Computed values

At the optB86b-vdW level, a parallel-stacked InS bilayer (GaSe structure) along the AbbA BccB → AbbA CaaC sliding path (sites lettered from the bottom, anions in capitals) (remark: not checked against measurements; this method probably binds layers somewhat too strongly) shows a binding energy between the layers of 19.10 meV/Å², an interlayer sliding barrier of 19.94 meV per unit cell and an interlayer sliding barrier per unit area of 1.539 meV/Å².